{"compound": "ScB3N4", "space_group": "Amm2", "method": "MS1", "orientationally averaged effective hole mass (harmonic average) [m0]": 1.146}